{"formula": "RuSi", "sg": "Pm-3m", "case": "V migration by the vacancy mechanism, on Si's site, paired with a vacancy of Si", "xc": "PBEsol on r2SCAN geometries", "remark": "not checked against measurements; the lone guest isn't fully relaxed; a moment differs between the k-meshes", "solute–vacancy binding energy (positive = attractive) [eV]": 0.11}
{"formula": "TiN(100) (bare)", "case": "band of the Ti-O stretch of O bonded to Mo and Ti (the lower in wavenumber of 2 such; one mode per cell) at the reacting site after the step MoO2Cl2 → MoO2Cl* + Cl*, simulation cell of 1.2 nm²", "xc": "r2SCAN+rVV10", "remark": "not checked against measurements; the product may have lower forms", "infrared intensity per cell for polarization perpendicular to the surface [km/mol]": 4.3}
{"formula": "cubic C", "sg": "Fd-3m", "case": "B in an interstitial position (B_i), total spin moment of 1 μB in the 0 charge state and 0 μB in the -1 charge state", "xc": "HSE06 hybrid DFT", "remark": "the same atoms are lower as another defect; may be a broken-symmetry spin state; it has rearranged away from the named sites", "mass-weighted structural difference ΔQ = (Σ m_i ΔR_i²)^½ between charge states 0 and -1 [amu^½ Å]": 1.13, "maximum atomic displacement between charge states 0 and -1 [Å]": 0.17}
{"formula": "unsaturated bond on a Ga atom bonded to three N atoms, close to the interface of SiO2 on the polar faces of GaN", "case": "0.7 Å into the GaN from interface 1, the Ga face, (0001), of GaN against SiO2, total charge 0, reaction: Ga• + H2S → Ga-SH + H", "xc": "r2SCAN meta-GGA", "remark": "one path at one site in one model; the released atom ends up bonded, not free; not checked against measurements", "E_IS − E(DB⁰) − E(H2S, gas) [eV]": 0.07, "energy change from the isolated neutral dangling bond and gaseous H2S to the final state [eV]": 0.74}
{"formula": "hydroxylated (001) face of monoclinic-phase HfO2 bearing 7.6 bridging OH groups per square nanometer", "case": "Cl atom (bonded to Mo) of intact adsorbed MoO2Cl2, surface concentration Γ = 0.95 nm⁻²", "xc": "r2SCAN+rVV10", "chlorine–molybdenum bond length [Å]": 2.28, "perpendicular height above the outermost heavy atom of the adsorbate-free substrate [Å]": 3.2}
{"formula": "ZnO (wurtzite), Be content 8.33% of cation sites", "case": "(0001) layer under equibiaxial strain of +1%, one Zn44Be4O48 special quasi-random cell, domain-wall-free polarity inversion through the h-BN-like layered structure", "xc": "r2SCAN+rVV10", "transition-state volume per cation [Å³]": 21.50, "c/a ratio in the transition-state geometry": 1.501, "calculated E_gap (at the transition state) [eV]": 1.60}
{"formula": "h-BN", "sg": "P63/mmc", "case": "vacancy on the B sublattice paired with B-site C (V_B–C_B), defect charge -1, Cs point symmetry, lattice constants taken from experiment", "xc": "HSE06 hybrid DFT", "defect bond length d_C-N (shortest) [Å]": 1.269}
{"formula": "reconstructed, unterminated β-Si3N4(0001) slab", "case": "one impact of a neutral 15 eV Ar atom, θ = 0°, impact point 0.1 Å from the topmost atom, N, trajectory 0.10 Å from top-level N and 1.47 Å from Si lying 0.6 Å beneath the top, T = 0 K, depth measured downward from the host's top atom, negative above it", "xc": "r2SCAN molecular dynamics", "remark": "one trajectory, not a mean", "distance from the impinging particle to its closest neighbor after 111.8 fs of simulation time [Å]": 2.53, "distance from the impinging particle to its closest neighbor after 125.8 fs of simulation time [Å]": 2.71, "distance from the impinging particle to its closest neighbor after 139.8 fs of simulation time [Å]": 3.09, "distance from the impinging particle to its closest neighbor after 153.8 fs of simulation time [Å]": 3.47}
{"formula": "substitutional Sc impurity at a lattice site 3.7 Å beneath the (110) surface of Cu", "xc": "BEEF-vdW on rescaled rev-vdW-DF2 geometries", "remark": "the same calculation in rev-vdW-DF2 missed its lab check on pure metals", "substitutional formation energy E_form (Sc supplied by solid scandium, Cu removed to solid copper) [eV]": -0.18}
{"formula": "Al1 N1", "case": "Al-site Cr (Cr_Al), charge -2, spin 5/2, about C3v symmetry, nucleus: N with 4 Al at 1.88 to 1.90 Å, 3.22 Å from the atom with the most spin", "xc": "DD-PBE0 on HSE06 geometries", "isotropic ¹⁴N hfcc [MHz]": 1.86, "¹⁴N anisotropic hyperfine constant b (A∥ = a + 2b) [MHz]": 0.26, "¹⁴N nuclear quadrupole coupling constant [MHz]": -0.14, "Voronoi spin population of the atom [electrons]": 0.021}
{"formula": "otherwise H-covered Si(001)-2×1", "case": "band of the Si-Ge stretch of GeH3 bonded to Si (mixed with the motion of the slab's own bonds; one mode per cell) at the reacting site after the step Ge2H6(g) → GeH3* + GeH3* (at the two atoms of one dimer (bare Si and bare Sn)), 2.4 nm² cell", "xc": "DFT (PBEsol)", "remark": "the product may have lower forms; less sure, as it couples to atoms that were held", "harmonic frequency [cm^-1]": 402}
{"formula": "Co(acac)3* → Co(CH3C(O)CHC(CH2)O)(acac)2* + H* on Co(0001)", "case": "acac: acetylacetonate", "xc": "RPBE//rev-vdW-DF2", "remark": "close to its periodic image, so may depend on the cell's size; the barrier may be far too high, as the path may not begin at the reactant's lowest pose; it probably has a faster way to split", "saddle-point energy with respect to the gaseous reactant [eV]": 2.81}